| compound | theory | remark | Schottky barrier Φn [eV] | Schottky barrier Φp [eV] |
|---|---|---|---|---|
| hexagonal cobalt(0001) on top of aluminum antimonide (111)B, coincidence cell 2 | r²SCAN+rVV10 with HSE06 band edges | this method failed a lab check: a barrier's change between two metals on one substrate | 1.09 | 0.466 |
| NiGa on In2AsP(110) | r²SCAN with HSE06 band edges | this method failed a lab check: a barrier's change between two contacts on one III–V crystal; this method failed a lab check: a barrier's change between two nitrides or other such compounds on Si or Ge | -0.0981 | 0.849 |
| P6/mmm FeSn(10-10) on P42/mnm TiO2(101) | r²SCAN+rVV10 with HSE06 band edges | this method failed a lab check: a barrier's change between two metals on one substrate | 0.459 | 2.92 |
| antimony(0001) on top of cubic zinc sulfide (111)B, coincidence cell 3 | r²SCAN+rVV10 with HSE06 band edges | this method failed a lab check: a barrier's change between two metals on one substrate | 2.17 | 1.23 |
| platinum(110) on top of yttrium scandate (100) | r²SCAN+rVV10 with HSE06 band edges | this method failed a lab check: a barrier's change between two metals on one substrate | 3.59 | 2.71 |
| silver on boron arsenide (110) | r²SCAN with HSE06 band edges | this method failed a lab check: a barrier's change between two contacts on one III–V crystal; this method failed a lab check: a barrier's change between two nitrides or other such compounds on Si or Ge | 1.42 | 0.341 |
| pentatitanium trisilicide (101̄0) on top of zirconium trisulfide (001) | r²SCAN+rVV10 with HSE06 band edges | this method failed a lab check: a barrier's change between two metals on one substrate | 0.0929 | 1.87 |
| HfGe2 on Si(001) | r²SCAN with HSE06 band edges | - | 0.398 | 0.721 |
| PtCoO₂(0001) on top of gallium phosphide (111)B | r²SCAN+rVV10 with HSE06 band edges | this method failed a lab check: a barrier's change between two metals on one substrate | 1.27 | 0.945 |
| iridium oxide (100) on top of calcium pyrotantalate (110) | r²SCAN+rVV10 with HSE06 band edges | this method failed a lab check: a barrier's change between two metals on one substrate | 2.55 | 1.16 |
| I4/mmm In(001) on F-43m BeS(100), fit 2 | r²SCAN+rVV10 with HSE06 band edges | this method failed a lab check: a barrier's change between two metals on one substrate | 1.83 | 2.25 |
| trinickel boride (001) on top of AlGaN₂(010) [wurtzite (10-10)] | r²SCAN+rVV10 with HSE06 band edges | this method failed a lab check: a barrier's change between two metals on one substrate | 1.78 | 2.61 |